Computed values

When Ca2In4S7O [R3m] is calculated with DFT (LDA) (remark: doubtful: it includes the strain energy of another functional's geometry), the alloy formation enthalpy from the Fd-3m parent compounds CaIn2O4 and CaIn2S4 is 41.15 meV/atom.